Computed values

LiPt (P-6m2) | RPBE (remark: not checked against measurements) | Fermi surface area (both spin channels included) 30.9 Å⁻² | average carrier speed at the Fermi level 9.03 ×10⁵ m/s | Fermi-level DOS per atom 0.320 states/(eV atom)
the reaction NH3* + F* → NH2* + HF* on Mo(321) precovered with 7.2 F per nm², 1.11 nm² cell | harmonic transition-state theory on optB88-vdW//rev-vdW-DF2 (remark: the same calculation in rev-vdW-DF2 missed its lab check on clean surfaces' barriers) | 200 °C forward rate constant per site at unit coverages, log10(k/s⁻¹) -1.5 | 300 °C forward rate constant per site at unit coverages, log10(k/s⁻¹) 0.9 | 400 °C forward rate constant per site at unit coverages, log10(k/s⁻¹) 2.6
thermal ALD of RuAl on Al-terminated RuAl(100) from Ru(acac)3, then AlH3(N(CH3)3), doses: 10 Pa for 2 s then 100 Pa for 10 s, with 5 s purges, acac: acetylacetonate | a mean-field microkinetic model on rev-vdW-DF2 (worse than guessing on published processes) (remark: this model missed its lab check; the model has no sink for the precursor's carbon, so any that stays limits growth; some by-products' volatility is assumed; saturation is unsure, as dense layers rebuild the surface; by-products leave only because the model's crowding weakens their binding; the cycles deposit an excess of the co-reactant's metal, off the film's composition; the amount may depend on the film's assumed reach; the co-reactant alone keeps depositing its own metal) | net growth per cycle (GPC) of Al at 400 °C 120000 atoms/nm² | net growth per cycle (GPC) of Ru at 400 °C 4.2 atoms/nm²
gaseous ZnO, name: zinc monoxide | ωB97M-V//ωB97X-D3(BJ) (remark: spin-contaminated; the neutral has a lower form) | electron affinity E(optimized neutral) − E(optimized anion) 2.24 eV
(101)-oriented α-cristobalite SiO2 with a single-silanol surface concentration of 4.9 × 10¹⁴ cm⁻², C atom (in C9H16HfN2; bonded to H, 2 C and Hf; one of 5 alike) of the adsorbed product of the step O-Hf(C5H5)(NMe2)2* + H → O-Hf(C5H5)(NMe2)(NMeCH2)* + H2 (earlier: HfCp(NMe2)3 binds at O-H and loses NMe2 as HNMe2), coverage 0.61 per nm² | PBEsol ΔSCF on r²SCAN+rVV10 geometries (remark: not checked against measurements; the product may have lower forms) | C 1s binding energy shift relative to C bonded to H, 2 C and Hf in gas-phase HfCp(NMe2)3 0.19 eV
amorphous In-Ga-Zn oxide (In:Ga:Zn = 2:2:1), Ga atom (bonded to 4 O at 1.80 to 1.85 Å), defect-free, quenched sample 2 | r²SCAN with semicore states (remark: such values missed their lab check; a learned potential made the glass) | ⁷¹Ga quadrupole coupling constant (C_Q) -16.7 MHz
free-standing (011) slab of polar orthorhombic (Pca21) Hf0.5Zr0.5O2 with 4 cation layers, polar axis c, Hf and Zr in alternate planes, with 1 × (OH⁻ added on the positive face and H⁺ added on the negative face) per 37 Å² cell | one-shot HSE06 on r²SCAN+rVV10 orbitals and geometries (remark: not checked against measurements) | surface formation energy (mean of both faces, relative to the crystal and free H2O at 0 K) 0.98 J m⁻² | excess energy over the bulk monoclinic (P21/c) polymorph and free H2O molecules at 0 K 640.6 meV per cation | parent-crystal ΔE vs. bulk monoclinic (P21/c) 66.1 meV per cation | reaction energy ΔE per +/− charge pair deposited on the surfaces of the adsorbate-free slab, with H2O as reactant (negative if downhill) -3.103 eV
gas-phase reaction TeHPh → Te + C6H6 | transition-state theory on ωB97M(2)//PBE0-D3(BJ) (remark: not checked against measurements; the products need a change of spin) | log10 of the high-pressure-limit rate constant in s⁻¹ at 200 °C -2.5 | log10 of the high-pressure-limit rate constant in s⁻¹ at 300 °C 0.2 | log10 of the high-pressure-limit rate constant in s⁻¹ at 400 °C 2.1
Si dangling bond back-bonded to two Si and one O near the interface of the HfO2/SiO2/Si(001) stack, 0.5 Å into the Si from interface 4, the lower (001) face of Si against SiO2, total charge 0, reaction: Si• + H2O → Si-OH + H | r²SCAN+rVV10 (remark: one path at one site in one model; the released atom ends up bonded, not free; not checked against measurements) | forward energy barrier 1.42 eV | reverse activation energy 1.55 eV | total-energy change from initial to final state -0.13 eV
amorphous In-Ga-Zn oxide (In:Ga:Zn = 1:3:2), O atom (bonded to 2 Ga and 1 Zn at 1.84 to 2.00 Å), defect-free, quenched sample 7 | HSE06 on r²SCAN geometries (remark: such values missed their lab check; a learned potential made the glass) | C_Q(¹⁷O) 4.22 MHz
gas-phase dissociative ionization e⁻ + SnMe2(vinyl) → SnMe2⁺ + C2H3 + 2 e⁻ | B2GP-PLYP-D3(BJ)//ωB97X-D3(BJ) (remark: not checked against measurements) | thermochemical threshold at 0 K 9.66 eV
the gas-phase reaction GeCl3(OMe) → GeHCl3 + HCHO | ωB97M-V//PBE0-D3(BJ) (remark: not checked against measurements) | one-step activation enthalpy at 298 K 293.5 kJ/mol | single-step barrier height in Gibbs free energy at 298 K and 1 bar 297 kJ/mol | single-step barrier height in Gibbs free energy at 500 K and 1 bar 299 kJ/mol | single-step barrier height in Gibbs free energy at 700 K and 1 bar 301 kJ/mol
Al3Sc(111) slab with one Ti atom substituted at the Al site 2.5 Å below its Al/Sc-terminated surface | rev-vdW-DF2 | height of Ti relative to the top atomic plane of the clean surface -2.45 Å | off-center displacement of Ti 0.06 Å | shortest d(Ti–Al) 2.83 Å | shortest d(Ti–Sc) 2.89 Å | net charge on titanium (Bader partitioning) 0.57 e | greatest distance moved by a host atom 0.11 Å
isolated system of one neutral nickel atom and one neutral iodine atom, lowest electronic state found | scalar-relativistic r²SCAN | HOMO level at 0.7 Å separation -1.99 eV | HOMO level at 0.8 Å separation -3.44 eV | HOMO level at 0.9 Å separation -5.01 eV | HOMO level at 1 Å separation -5.32 eV | HOMO level at 1.1 Å separation -5.69 eV | HOMO level at 1.2 Å separation -6.09 eV
diamond-cubic germanium, Na in an interstitial position (Na_i), in the lowest form on its migration path | GGA-PBEsol (remark: the same calculation in r2SCAN missed its lab check) | relaxation volume in charge state +1 with the Fermi level at the valence band maximum 17.9 Å^3 | relaxation volume (charge state +1, electron reservoir at the CBM) 25.0 Å^3
polar orthorhombic hafnium oxide (Pca21), Co in an interstitial position (Co_i) | r²SCAN (remark: this charge state isn't settled) | d_min(Co–O), q = +5 1.82 Å | d_min(Co–O), q = +4 1.83 Å | d_min(Co–O), q = +2 1.86 Å
Si substituting for Cu at the metastable form of the coincidence interface of Al-terminated θ-CuAl2(001) with Ta-terminated WC-type TaN(0001), one solute atom per 1.08 nm², matched at 3:15 surface cells, rotated by 15°, TaN strained by 0.1% and -3.7% | r²SCAN (remark: not checked against measurements; an idealized interface, with no sites tried inside the TaN; the clean interface may be only metastable; the fracture surfaces are metastable; a lower, rearranged form isn't counted; the host has moments that may be an artifact; the conductor would break within itself first) | free-surface segregation energy (substitutional, bulk CuAl2 reference, solute on the CuAl2 fracture face, negative = binding) -1.02 eV
gas-phase reaction WF5(NEtMe) → WF5 + NEtMe | a collision-limit estimate on ωB97M(2)//PBE0-D3(BJ) (remark: not checked against measurements) | log10 of an upper bound on the high-pressure rate constant in s⁻¹ at 200 °C -14.3 | log10 of an upper bound on the high-pressure rate constant in s⁻¹ at 300 °C -8.2 | log10 of an upper bound on the high-pressure rate constant in s⁻¹ at 400 °C -4.0
single-layer NbOI2 with the NbOI2 structure, at +2% biaxial strain, uniform polarization reversal at fixed lattice | GGA-PBEsol (remark: not checked against measurements) | switching barrier 30.12 meV per 8-atom cell
the gas-phase dissociative ionization e⁻ + Rh(SiH3) → Rh⁺ + SiH3 + 2 e⁻ | ωB97M-V//ωB97X-D3(BJ) (remark: not checked against measurements; an atom's spin-orbit lowering may be too small) | thermochemical threshold at 0 K 10.02 eV
gas-phase dissociation EtCOOH → CH3CH2CO + OH, parent molecule: propionic acid | CCSD(T)//ωB97X-D3(BJ) (remark: not checked against measurements) | BDE(0 K) 4.63 eV
Rh_i in amorphous Ta39Al14N47, relaxed from the largest voids, mean over sites | PBEsol on r²SCAN geometries (remark: the same calculation in r2SCAN missed its lab check; a learned potential made the glass; a lower path may be missing; single hops understate the barrier to diffusion) | smallest single-jump activation barrier 1.31 eV | transition-state solution energy for the easiest hop, relative to bulk rhodium 1.94 eV
the reaction CH2CHCH2* → CH2CH* + CH2* on Co/Si-terminated CoSi(100) | rev-vdW-DF2 (remark: this method missed its lab check; the barrier may be too low, as DFT didn't follow the whole path) | activation barrier relative to the adsorbed reactant 1.16 eV
nitrogen incorporated in place of oxygen in an amorphous In-Zn-O network (In-to-Zn ratio of 1 to 3), at an O site originally bonded to Zn at 1.92 Å, Zn at 2.15 Å, In at 2.17 Å, In at 2.43 Å, Fermi level at the conduction band minimum, against ½N2 and ½O2 | HSE06 (relaxed in HSE06) (remark: a learned potential made the glass; not checked against measurements, and a related check on crystals missed; one site in one model) | energy of formation for charge state +1 5.44 eV